DFT results

the gas-phase reaction [VH4]2 → 2 VH4
functional: ωB97M-V//PBE0-D3(BJ)
remark: not checked against measurements; unsure, as CCSD(T) disagrees; a species has a lower, rearranged form
dissociation enthalpy at 298 K: 232.6 kJ mol⁻¹
Gibbs energy change on reaction at 298 K and 1 bar: 187 kJ mol⁻¹
Gibbs energy change on reaction at 500 K and 1 bar: 155 kJ mol⁻¹
Gibbs energy change on reaction at 700 K and 1 bar: 123 kJ mol⁻¹